With LDA on r2SCAN+rVV10 geometries, we obtain for an isolated slab with 6 metal-atom layers built from bulk P21/c ZrO$_{2}$ in the (-111) orientation (2 substitutional Sc (Zr site, second cation layer) and 1 V_O per 44 Å² supercell, clean slab) (remark: not checked against measurements; includes a move of the O vacancy to the surface) a Sc dopant solution energy vs. bixbyite Sc$_{2}$O$_{3}$ taken in and monoclinic ZrO$_{2}$ expelled of 0.407 eV per Sc and a doping-induced shift of the dopant-side vacuum level relative to the far-side vacuum level of -0.58 eV. Calculations on an isolated slab with 6 metal-atom layers built from bulk ferroelectric Pca21 Hf$_{0.5}$Zr$_{0.5}$O$_{2}$ in the (001) orientation (P ∥ c, Hf/Zr layer-ordered, 1×2 supercell, passivated by 2 OH⁻ on the +P face and 2 H⁺ on the −P face, 2 Sc_Hf + 1 V_O per 53 Å², dopants in the central layers) with PBEsol on r2SCAN+rVV10 geometries (remark: not checked against measurements; includes a rearrangement of a face) yield a Sc dopant solution energy vs. bixbyite Sc$_{2}$O$_{3}$ taken in and monoclinic HfO$_{2}$ expelled of 0.118 eV per Sc.